cubic NaClO$_3$
functional: r2SCAN meta-GGA
elastic constant C$_{33}$: 60.7 GPa
elastic constant C$_{44}$: 13.4 GPa
elastic constant C$_{66}$: 13.4 GPa
experiment: C44 11.7 GPa (single crystal, 293 K, ultrasonic)

tetragonal Cu$_2$CoSnS$_4$ [I$\bar{4}$2m]
functional: r2SCAN meta-GGA
remark: with PBEsol+U's ε∞
highest vibrational frequency at Γ including longitudinal-transverse optical splitting: 345 cm⁻¹